DFT results

An O atom (bonded to 2 In, 1 Ga and 1 Zn; 3.11 Å from the defect) at an O vacancy (charge 0; the missing O was bonded to 2 In and 2 Zn; nearest metals In at 1.7 Å, Zn at 1.8 Å, In at 2.4 Å, Ga at 3.0 Å and Zn at 3.5 Å) in amorphous-phase InGaZnO$_{4}$ was studied in r²SCAN (remark: not checked against measurements; a learned potential made the glass; includes a lasting rearrangement of the glass; with the core hole its sign may differ), where its O 1s binding energy shift without final-state effects, relative to the O average in the defect-free film equals 0.13 eV and its initial-state contribution to the O 1s binding energy shift, referenced to the same atom with no defect present equals -0.11 eV.